DFT results

compound	symmetry	system	theory	result
tetragonal InZrN2	P4/mmm	1 + 1 superlattice	DFT-PBEsol	near-Fermi-level density of states (DOS, window half-width ≈ 0.4 eV) 0.284 states/eV per atom; isotropically averaged Drude plasma energy 6.264 eV; basal-plane Drude plasma energy ħω_p 6.658 eV; c-axis unscreened plasma energy 5.390 eV; direction-averaged resistivity scaling figure of merit (ρ_0λ) 10.52 10⁻¹⁶ Ω m²; ab-plane ρ × λ 9.672 10⁻¹⁶ Ω m²
cubic PbMg3Se4	Pm-3m	-	DFT-PBEsol	near-Fermi-level density of states (DOS, window half-width ≈ 0.4 eV) 0.049 states/eV per atom; shear modulus (VRH average) 36.36 GPa; Hill-averaged Young's modulus 90.76 GPa; formation energy referenced to the Fm-3m phases of PbSe and MgSe 106.1 meV/atom; Voigt-Reuss-Hill Poisson ratio ν_VRH 0.248; longitudinal wave speed c_L in a polycrystal 4.476 km s⁻¹
orthorhombic BeHf	Cmmm	-	DFT-r2SCAN	near-Fermi-level density of states (DOS, window half-width ≈ 0.4 eV) 0.269 states/eV per atom
rock-salt ZrN	Fm-3m	-	WC	near-Fermi-level density of states (DOS, window half-width ≈ 0.4 eV) 0.321 states/eV per atom